Simulation summary

Task: estimate the r2SCAN+SOC + Boltzmann transport with a constant relaxation time result for NaBa2O in Cmme, #67 (at the r2SCAN equilibrium geometry, lattice constants ordered a < c < b) (remark: the same calculation in r2SCAN missed its lab check on Hall coefficients for a constant mean free path; without dispersion, so weakly bound layers or chains may lie too far apart).
Answer: ordinary low-field Hall coefficient RH for B ∥ a at 295 K (negative for electrons) 5.81 ×10⁻¹⁰ m³/C, ordinary Hall coefficient R0 at 295 K in a weak field parallel to b (negative for electron-like carriers) -6.81 ×10⁻¹⁰ m³/C, normal Hall coefficient at 295 K in a weak magnetic field parallel to c (negative for n-type conduction) -6.46 ×10⁻¹⁰ m³/C and ordinary RH at 295 K (low-field limit, directional average, negative if electron-like) -2.49 ×10⁻¹⁰ m³/C